Computed values

compound	space group	case	theory	remark	density of states N(E) averaged over approximately EF ± 0.4 eV [states/eV per atom]
La2Pt5Zn5	Pmmm	-	HISS	-	0.350
intermetallic Pt4Cu2Al9	P3m1, trigonal	neutral vacancy on the platinum sublattice (site 1 of 4), 45-atom supercell	DFT-HSE06	-	0.166
Hf3Cu2Al7	C2/m	-	BEEF-vdW	-	0.359
intermetallic TiPtAu	I4mm, tetragonal	neutral vacancy on the platinum sublattice, 27-atom supercell	DFT-r2SCAN	doubtful: the average over energy may be far from the value at the Fermi level itself, and can even change the other way	0.437